First-principles data

PdRh8 (I4/mmm), neutral Pd on the Rh site (PdRh) (next to 2 Pd and 10 Rh), 27-atom cell, Rh-rich by r2SCAN+D3(BJ) => E_form -0.06 eV
Cd7HgS7Se (R3m), neutral vacant S site (VS) (site 3 of 7), 48-atom cell, from the pure elements by HSE06 hybrid DFT (remark: doubtful: it includes the strain energy of another functional's geometry) => E_form 3.02 eV
As3Ga5InSb3 (Pmm2), neutral vacant Sb site (VSb) (site 3 of 3), 24-atom cell, from the pure elements by PET-OMat-S+D3(BJ) (machine-learned potential) => E_form 2.28 eV
HfSn2S3Se3, neutral Sn-on-S antisite (next to 3 Sn) in a sheet, 27-atom cell, from the pure elements by TM (remark: doubtful: it includes the strain energy of another functional's geometry) => E_form 1.46 eV
BaO6PbZr2 (Cm), neutral vacant O site (VO) (site 3 of 4), 30-atom cell, from the pure elements by r2SCAN meta-GGA => E_form 5.37 eV
Hf5Ru6Zr (Cmmm), neutral Ru on the Hf site (RuHf) (site 2 of 3), 36-atom cell, from the pure elements by HSE06 hybrid DFT (remark: doubtful: it includes the strain energy of another functional's geometry) => E_form 3.64 eV
AlIn5 (Cmmm), neutral vacant In site (VIn) (site 1 of 3), 36-atom cell, Al-rich by r2SCAN meta-GGA (remark: doubtful: the cells may differ in a second way, such as a distortion that only some of them made, so their differences needn't come from the stated change) => E_form -0.19 eV
CaSr2Zn9 (C2/m), neutral vacant Sr site (VSr), 36-atom cell, from the pure elements by DFT (PBEsol) => E_form 1.48 eV
Sc4TeSe3 (Pmmm), neutral O interstitial, 32-atom cell, from the pure elements by SevenNet-l3i5 (machine-learned potential) => E_form -4.10 eV
Ir2Ti3Zn3 (P-62m), neutral Ir on the Ti site (IrTi), 24-atom cell, from the pure elements by PET-OMAD-S (machine-learned potential) => E_form 1.22 eV
Cd4SSeTe2 (P-4m2), neutral H interstitial (H(i)), 32-atom cell, from the pure elements by WC (remark: doubtful: it includes the strain energy of another functional's geometry) => E_form 1.27 eV
CrO6Sr2Ti (Fm-3m), neutral vacant Ti site (VTi), 40-atom cell, from the pure elements by DFT (PBEsol) => E_form 9.01 eV